First-principles data

SCAN+rVV10 gives BiCu6SbTe8 in Amm2, #38 (remark: doubtful: it includes the strain energy of another functional's geometry) an excess enthalpy over a mechanical mixture of I-42m Cu3BiTe4 and I-42m Cu3SbTe4 of 0.237 meV per atom.